First-principles data

According to LAK ΔSCF on r2SCAN geometries, a Ga atom (neighbours O at 1.83, 1.87 and 1.91 Å; H at 1.53 Å; nearest metal Ga at 3.13 Å; 1.53 Å from the defect) at an O vacancy holding one H (charge -1; as H on metal; the missing O was bonded to 1 In, 2 Ga and 1 Zn; nearest metals Ga at 1.6 Å, In at 1.8 Å, Ga at 2.1 Å, Zn at 2.6 Å and Zn at 3.6 Å) in amorphous InGaZnO_x (In/Ga/Zn molar ratio 1/2/1) (remark: not checked against measurements; a learned potential made the glass; metals trap two of the electrons, and in HSE06 such forms are almost never as stable as charge +1; without the cell's charged background, about 0.2 eV higher per unit of positive charge) has a core-level Ga 2p binding-energy shift (relative to its element's mean in the defect-free film) of -0.62 eV.
At the BEEF-vdW on rev-vdW-DF2 geometries level, an ordered monolayer of the thiol C8H18S (R-SH → RS* + ½ H2, R = octyl) on bare Ta(110) (4.35 molecules per nm², 1 per cell) (remark: this kind of calculation missed its lab check; such changes were mostly too negative) shows a change in work function on coating of -2.35 eV.
At the r2SCAN with semicore states level, an O atom (bonded to 2 In, 1 Ga and 1 Zn at 1.82 to 2.27 Å) in amorphous InGaZnO₄ with a low mass density of 5.24 g cm⁻³ (no defects, quench #7) (remark: such values missed their lab check; a learned potential made the glass) shows a quadrupole coupling C_Q of ¹⁷O of -4.06 MHz.
According to rev-vdW-DF2, the band of the symmetric stretch of H bonded to two Si (one mode per cell) at the reacting site after the step Si2H6(g) → Si2H5* + H* (at the two atoms of one dimer (bare Si and bare Si)) on clean 2×1-reconstructed Si(001) surface (in-plane cell area of 2.4 nm²) (remark: the product may have lower forms) has a harmonic wavenumber of 945 cm-1.
At the LDA level, wurtzite AlN with Sc on 33.3% of the cation sites ((0001) film at +2% biaxial strain, one quasi-random Al32Sc16N48 cell) (remark: not checked against measurements) shows a lattice constant a of 3.310 Å and a lattice constant c of 4.750 Å.
According to r2SCAN+rVV10, initially bare Al(111), after adsorbing 1.2 I per nm² (0.83 nm² cell) has a number of broken back bonds in the cell of 0.0.
According to scalar-relativistic r2SCAN, the K + Ga system (two neutral atoms in free space) (different orbitals for different spins, lowest state found) has an expectation value of S² (0.5 Å apart) of 2.01, an expectation value of S² (0.6 Å apart) of 2.01, an expectation value of S² (0.7 Å apart) of 2.01, an expectation value of S² (0.8 Å apart) of 2.01, an expectation value of S² (0.9 Å apart) of 2.01 and an expectation value of S² (1 Å apart) of 2.01.
At the transition-state theory on rev-vdW-DF2//r2SCAN+rVV10 level, butanethiol adsorbed on amorphous WO₃, OH coverage 4.1 nm⁻² (native WOx model) (A = 1.46 nm² per cell) (remark: not checked against measurements; one patch of a glass that a learned potential made) shows a Arrhenius activation energy of molecular desorption (250 °C) of 0.71 eV, a log10 of the rate constant of molecular desorption in s⁻¹ (150 °C) of 8.8, a log10 of the rate constant of molecular desorption in s⁻¹ (250 °C) of 10.4, a log10 of the rate constant of molecular desorption in s⁻¹ (350 °C) of 11.5 and a log10 of the rate constant of molecular desorption in s⁻¹ (450 °C) of 12.3.